| Formula | Symmetry | System | Functional | Result |
|---|---|---|---|---|
| CoNi2CsO6 | P-31m | temperature: 300 | derived from AMSET without the carriers' screening of phonons (r²SCAN's bands fitted to HSE06's, with spin-orbit coupling), and from the phonons' Boltzmann equation (r²SCAN+U+rVV10) | figure of merit zT at 600 K and optimal electron doping, with κl scaled from its 300 K value 0.010 |
| Sr2AgHg2(AsO4)3 | I41/acd | - | r2SCAN meta-GGA | K0 94 GPa |
| β-tetrabromogermane | - | - | HSE06 hybrid DFT | calculated Eg (direct) 4.25 eV; calculated band gap in the presence of spin-orbit coupling 4.09 eV |
| CuTa2O6 | P21/c | - | r2SCAN meta-GGA | density 8.43 g/cc; formation energy with respect to competing phases 27 meV/atom; crystal binding energy relative to isolated atoms 6.64 eV/atom |